{"compound": "BaRh₂P₂", "space_group": "I4/mmm", "system": "r2SCAN structure", "method": "r²SCAN + spin-orbit coupling", "ballistic conductance per area (across the (001) plane) [×10¹⁵ S/m²]": 0.420, "ballistic conductance per area (across the (100) plane) [×10¹⁵ S/m²]": 0.559, "ballistic conductance per area (across the (110) plane) [×10¹⁵ S/m²]": 0.595, "ballistic conductance per area (across the (101) plane) [×10¹⁵ S/m²]": 0.557, "ballistic conductance per area (across the (111) plane) [×10¹⁵ S/m²]": 0.592}
{"compound": "A15 Zr₃Au", "space_group": "Pm-3n", "system": "r2SCAN structure", "method": "r²SCAN + spin-orbit coupling", "ballistic conductance per area (across the (001) plane) [×10¹⁵ S/m²]": 0.486, "ballistic conductance per area (across the (110) plane) [×10¹⁵ S/m²]": 0.522, "ballistic conductance per area (across the (111) plane) [×10¹⁵ S/m²]": 0.538}
{"compound": "Mo₂CoB₂", "space_group": "Immm", "method": "r²SCAN + spin-orbit coupling", "remark": "not checked against measurements", "ballistic conductance per area (across the (001) plane) [×10¹⁵ S/m²]": 0.577, "ballistic conductance per area (across the (100) plane) [×10¹⁵ S/m²]": 0.709, "ballistic conductance per area (across the (010) plane) [×10¹⁵ S/m²]": 0.800, "ballistic conductance per area (across the (110) plane) [×10¹⁵ S/m²]": 0.733, "ballistic conductance per area (across the (101) plane) [×10¹⁵ S/m²]": 0.694, "ballistic conductance per area (across the (011) plane) [×10¹⁵ S/m²]": 0.746}
{"compound": "Y₂Ni₂In", "space_group": "Cmmm", "system": "r2SCAN structure, axes c < a < b", "method": "HSE06", "ballistic conductance per area (across the (001) plane) [×10¹⁵ S/m²]": 0.503, "ballistic conductance per area (across the (100) plane) [×10¹⁵ S/m²]": 0.591, "ballistic conductance per area (across the (010) plane) [×10¹⁵ S/m²]": 0.282, "ballistic conductance per area (across the (110) plane) [×10¹⁵ S/m²]": 0.585, "ballistic conductance per area (across the (101) plane) [×10¹⁵ S/m²]": 0.635, "ballistic conductance per area (across the (011) plane) [×10¹⁵ S/m²]": 0.511}
{"compound": "Nb4V2Si5", "space_group": "Ibam", "system": "r2SCAN structure, axes c < a < b", "method": "r²SCAN", "ballistic conductance per area (across the (001) plane) [×10¹⁵ S/m²]": 0.419, "ballistic conductance per area (across the (100) plane) [×10¹⁵ S/m²]": 0.378, "ballistic conductance per area (across the (010) plane) [×10¹⁵ S/m²]": 0.280, "ballistic conductance per area (across the (110) plane) [×10¹⁵ S/m²]": 0.367, "ballistic conductance per area (across the (101) plane) [×10¹⁵ S/m²]": 0.425, "ballistic conductance per area (across the (011) plane) [×10¹⁵ S/m²]": 0.416}
{"compound": "TaIr", "space_group": "Pmma", "system": "r2SCAN structure, axes b < c < a", "method": "PBEsol", "ballistic conductance per area (across the (001) plane) [×10¹⁵ S/m²]": 0.737, "ballistic conductance per area (across the (100) plane) [×10¹⁵ S/m²]": 0.658, "ballistic conductance per area (across the (010) plane) [×10¹⁵ S/m²]": 0.955, "ballistic conductance per area (across the (110) plane) [×10¹⁵ S/m²]": 0.959, "ballistic conductance per area (across the (101) plane) [×10¹⁵ S/m²]": 0.742, "ballistic conductance per area (across the (011) plane) [×10¹⁵ S/m²]": 0.967}
{"compound": "MoPt₂", "space_group": "Immm", "method": "r²SCAN + spin-orbit coupling", "remark": "not checked against measurements; the lattice has imaginary phonons at 295 K in one or more functionals", "ballistic conductance per area (across the (001) plane) [×10¹⁵ S/m²]": 0.538, "ballistic conductance per area (across the (100) plane) [×10¹⁵ S/m²]": 1.18, "ballistic conductance per area (across the (010) plane) [×10¹⁵ S/m²]": 0.715, "ballistic conductance per area (across the (110) plane) [×10¹⁵ S/m²]": 1.04, "ballistic conductance per area (across the (101) plane) [×10¹⁵ S/m²]": 1.14, "ballistic conductance per area (across the (011) plane) [×10¹⁵ S/m²]": 0.683}
{"compound": "TaB", "space_group": "Cmcm", "system": "r2SCAN structure, axes c < a < b", "method": "r²SCAN", "ballistic conductance per area (across the (111) plane) [×10¹⁵ S/m²]": 0.496}
{"compound": "Zr₅AgSb₃", "space_group": "P6₃/mcm", "system": "r2SCAN structure", "method": "LAK", "ballistic conductance per area (across the (0001) plane) [×10¹⁵ S/m²]": 0.389, "ballistic conductance per area (across the (10-10) plane) [×10¹⁵ S/m²]": 0.213, "ballistic conductance per area (across the (11-20) plane) [×10¹⁵ S/m²]": 0.215, "ballistic conductance per area (across the (10-11) plane) [×10¹⁵ S/m²]": 0.345}
{"compound": "K₃Au₅Pb", "space_group": "Imma", "system": "r2SCAN structure, axes a < c < b", "method": "PBEsol", "ballistic conductance per area (across the (111) plane) [×10¹⁵ S/m²]": 0.205}
{"compound": "Nb2CS MAX phase", "space_group": "P63/mmc", "system": "r2SCAN structure", "method": "r²SCAN + spin-orbit coupling", "ballistic conductance per area (across the (0001) plane) [×10¹⁵ S/m²]": 0.336, "ballistic conductance per area (across the (10-10) plane) [×10¹⁵ S/m²]": 0.741, "ballistic conductance per area (across the (11-20) plane) [×10¹⁵ S/m²]": 0.731, "ballistic conductance per area (across the (10-11) plane) [×10¹⁵ S/m²]": 0.729}
{"compound": "NbNiP₂", "space_group": "Pnma", "system": "r2SCAN structure, axes b < a < c", "method": "r²SCAN", "ballistic conductance per area (across the (111) plane) [×10¹⁵ S/m²]": 0.299}